Calculated properties

* rhombohedral KNbO3, (11-20) biaxial strain, ε = -1%: AM05 E_strained − E_unstrained 2.306 meV/atom, average in-plane stress (tensile positive) -2.396 GPa